Task: estimate the r²SCAN with spin-orbit coupling in second variation result for Fe3H in I4/mmm.
Answer: magnetic anisotropy energy density K calculated with the r²SCAN functional -1.05 MJ/m³, E_MAE/magnetic atom (r2SCAN) -0.082 meV and orbital moment mL of the most magnetic atom calculated with r²SCAN 0.052 μB